r2SCAN run on CdMgSSe (space group P3m1), uniaxial strain ε = +1.5% along [11̄00] finished: hole mass (harmonic mean over directions) = 0.472 m_e
RPBE run on HfZr₂O₆ (space group Immm) (remark: doubtful) finished: hole mass (harmonic mean over directions) = 0.717 m_e